## Tl4CdHgSi2Te8 (space group P-42m)
SOGGA11-X results
theoretical direct gap Eg,dir: 2.517 eV
median photon energy of the optical transitions: 5.369 eV